According to r2SCAN+U, orthorhombic NaCo3O6 (Cmcm) has a cell volume per atom of 11 A^3/atom.

According to r2SCAN meta-GGA, rhombohedral TaMnCo4Al2 (R-3m) has a max. atomic moment of 3.27 Bohr magnetons, a μ0M of 0.71 T, an absolute value of the spin polarization at EF of 100 % and an energy advantage of parallel spin alignment over the best alternative arrangement of 8.4 meV per magnetic atom.

At the r2SCAN meta-GGA level, monoclinic GePO2F5 (C2) shows a density of 2.95 g/cc, a formation energy ΔEcp relative to the most competing phases of -40 meV per atom and a cohesive energy Ec of 4.46 eV/atom.

According to r2SCAN meta-GGA, tetragonal LiPd2Tl (I4/mmm) has a net magnetization of 0.0 μB per atom.

At the r2SCAN+rVV10 level, Ba2CoAs2 (C2/m) shows a cell volume per atom of 29 A^3/atom.

According to r2SCAN meta-GGA, Sr2AgSi3 (Fmmm) has a theoretical E_gap of 0.0 eV.

At the r2SCAN meta-GGA level, delafossite AgTaN2 (R-3m) shows a density of 9.79 g/cc, a formation energy ΔEcp relative to the most competing phases of 232 meV per atom and a cohesive energy Ec of 5.72 eV/atom.

According to r2SCAN meta-GGA, Li2HfO3 (C2/c) has a shear elastic modulus of 69 GPa and a Young's modulus E of 173 GPa.

According to r2SCAN meta-GGA, hexagonal NaRhGeO4 (P-6) has a theoretical E_gap of 2.1 eV.

According to optB86b-vdW, orthorhombic LiOH·H2O (Pmn2_1) has a theoretical offset of the lowest direct gap above the band gap Eg in a free-standing single layer of 0.00 eV, a monolayer ionization potential of 7.47 eV, a vacuum level difference across the freestanding monolayer of 0.00 eV, a theoretical band gap increase from bulk to freestanding monolayer of -0.09 eV and a net magnetic moment per unit area of a freestanding monolayer of 0 μB per nm².

According to r2SCAN meta-GGA, tetragonal K2EuNbO4S (P4/nmm) has a max. atomic moment of 6.04 Bohr magnetons, a μ0M of 0.00 T and an energy advantage of parallel spin alignment over the best alternative arrangement of -4 meV per magnetic atom.

According to r2SCAN meta-GGA, cubic Ti2TcAl (Fm-3m) has a cell volume per atom of 15 A^3/atom.